* La6O2Sn3 (space group I4/mmm, #139): r2SCAN+rVV10 density 6.39 g/cc, E_compound − E_competing phases 34 meV/atom, E_coh 5.50 eV per atom, DOS(EF) 0.48 per eV per atom
* GaSc2Te (space group R-3m, #166): r2SCAN+rVV10 density 5.19 g/cc, E_compound − E_competing phases 120 meV/atom, E_coh 4.41 eV per atom, DOS(EF) 0.42 per eV per atom
* BeHg2Te3 (space group Cmc2_1, #36): r2SCAN+rVV10 density 7.34 g/cc, E_compound − E_competing phases 13 meV/atom, E_coh 2.38 eV per atom
* CuNbO3 (space group C2, #5): r2SCAN density 4.85 g/cc, E_compound − E_competing phases 48 meV/atom, E_coh 5.90 eV per atom
* CoI12Tb7 (space group R-3, #148): r2SCAN density 5.89 g/cc, E_compound − E_competing phases -12 meV/atom
* Cu8InS12Sn3 (space group P1, #1): B3LYP density 4.41 g/cc, E_compound − E_competing phases 12 meV/atom
* V2Ru3Be (space group P4/mmm): r2SCAN density 9.17 g/cc, E_compound − E_competing phases 3 meV/atom, E_coh 5.76 eV per atom, DOS(EF) 0.63 per eV per atom
* wurtzite-derived zinc antimony nitride: r2SCAN density 6.32 g/cc, E_compound − E_competing phases 64 meV/atom, E_coh 3.29 eV per atom
* Au5Pr2Zn5 (space group Cmmm, #65): r2SCAN+rVV10 density 11.72 g/cc, E_compound − E_competing phases 12 meV/atom, DOS(EF) 0.47 per eV per atom
* Ca2Ga2GeO7 (space group P21): r2SCAN density 4.15 g/cc, E_compound − E_competing phases 25 meV/atom, E_coh 5.26 eV per atom
* InLi2 (space group Cmcm, #63): r2SCAN density 3.83 g/cc, E_compound − E_competing phases -11 meV/atom, E_coh 2.21 eV per atom, DOS(EF) 0.25 per eV per atom
* In8RuSi7O28 (space group Cm): B3LYP density 5.03 g/cc, E_compound − E_competing phases 39 meV/atom
* PdTlY (space group P-62m, #189): r2SCAN density 9.99 g/cc, E_compound − E_competing phases -31 meV/atom, E_coh 4.16 eV per atom, DOS(EF) 0.75 per eV per atom
* Y3Mg2Cu3 (space group Cmcm): r2SCAN density 4.85 g/cc, E_compound − E_competing phases 45 meV/atom, E_coh 3.61 eV per atom, DOS(EF) 0.79 per eV per atom
* Nb16O80SbV15 (space group Cm, #8): r2SCAN density 3.27 g/cc, E_compound − E_competing phases 12 meV/atom, E_coh 6.27 eV per atom
* OPbY (space group P4/nmm, #129): r2SCAN density 8.22 g/cc, E_compound − E_competing phases 6 meV/atom, E_coh 5.59 eV per atom, DOS(EF) 0.18 per eV per atom
* MoO12Se3Y2 (space group P-1, #2): r2SCAN density 4.92 g/cc, E_compound − E_competing phases -20 meV/atom, E_coh 5.15 eV per atom
* Cu3GeSe4 (space group I-42m, #121): r2SCAN density 5.70 g/cc, E_compound − E_competing phases -15 meV/atom, E_coh 3.52 eV per atom, DOS(EF) 0.52 per eV per atom
* Ca7MgTa32O88 (space group P312): r2SCAN density 7.59 g/cc, E_compound − E_competing phases 7 meV/atom, E_coh 7.27 eV per atom
* Ba24CuMo7O48 (space group P1, #1): r2SCAN density 6.19 g/cc, E_compound − E_competing phases 31 meV/atom, E_coh 5.55 eV per atom
* C4Ta2Ti3 (space group C2/m, #12): r2SCAN density 8.84 g/cc, E_compound − E_competing phases 35 meV/atom, E_coh 7.58 eV per atom, DOS(EF) 0.28 per eV per atom
* BaN2Si (space group Cmce, #64): r2SCAN density 5.27 g/cc, E_compound − E_competing phases -132 meV/atom, E_coh 5.43 eV per atom
* AgBi15Ge16Te48 (space group C2, #5): r2SCAN+rVV10 density 6.50 g/cc, E_compound − E_competing phases 9 meV/atom, E_coh 3.00 eV per atom, DOS(EF) 0.18 per eV per atom
* Ag2MgSe4Sn (space group I-4, #82): r2SCAN density 5.12 g/cc, E_compound − E_competing phases -6 meV/atom, E_coh 3.19 eV per atom
* GeO6Si2 (space group C2/c, #15): r2SCAN density 2.97 g/cc, E_compound − E_competing phases 42 meV/atom, E_coh 5.94 eV per atom
* ordered Hg0.25Cd0.75Se (space group P-4m2, #115): PBEsol density 6.26 g/cc, E_compound − E_competing phases 2 meV/atom
* CO56Si7V16 (space group R-3, #148): r2SCAN density 3.01 g/cc, E_compound − E_competing phases 150 meV/atom, E_coh 5.85 eV per atom
* Cu4Ge4MgY2 (space group Immm, #71): r2SCAN density 6.61 g/cc, E_compound − E_competing phases 50 meV/atom, E_coh 4.22 eV per atom, DOS(EF) 0.23 per eV per atom
* Ga2GeS (space group I-42d, #122): r2SCAN density 4.59 g/cc, E_compound − E_competing phases 10 meV/atom, E_coh 3.50 eV per atom
* CdGeTeO6 (space group P312): r2SCAN+rVV10 density 6.38 g/cc, E_compound − E_competing phases -39 meV/atom, E_coh 4.28 eV per atom
* GeO6Te2 (space group P2_1/c, #14): r2SCAN density 5.10 g/cc, E_compound − E_competing phases -13 meV/atom, E_coh 4.15 eV per atom
* Ag16Ge8Hg7RhS32 (space group P1, #1): r2SCAN density 5.47 g/cc, E_compound − E_competing phases 27 meV/atom, E_coh 3.10 eV per atom, DOS(EF) 0.00 per eV per atom